crystal	case	functional	remark	result
aqueous HF/H<sub>3</sub>O⁺ etching of the Si-N bond of SiF<sub>2</sub>-NH within the SiF<sub>2</sub>NH(SiH<sub>2</sub>NH)<sub>3</sub> ring (cluster representing silicon nitride)	3 additional explicit water molecules, 1 M preassociated etchant, associative pathway	LC-ωPBE-D3(BJ)/SMD//B3LYP-D4	this method missed its lab check; the change with temperature is unreliable; another path, with a much lower barrier, may be taken instead; ωB97M-V's Si-N barriers are far below those from measured etch rates	log10 k (Eyring, per bond, k in s⁻¹, 80 °C, 1 M preassociated etchant) 6.2
glassy Ga<sub>2</sub>O<sub>3</sub>	H atom (of a hydroxyl; nearest O at 0.976 and 2.21 Å; its O has Ga at 1.88 Å (which has 4 O), Ga at 1.92 Å (4 O)) at an O vacancy holding two H (charge +2; as one H on metal and a hydroxyl; the missing O was bonded to 3 Ga; nearest metals Ga at 1.8 Å, Ga at 1.9 Å, Ga at 2.3 Å, Ga at 3.0 Å and Ga at 3.7 Å)	LAK on r2SCAN geometries	such values missed their lab check, which had only other elements; a learned potential made the glass	²H NMR quadrupolar coupling parameter C_Q 0.263 MHz; electric-field-gradient (EFG) asymmetry η 0.09